Computed values

GGA-PBE run on InAl4P5 (R3m) finished: hole mass (harmonic mean over directions) = 0.372 m_e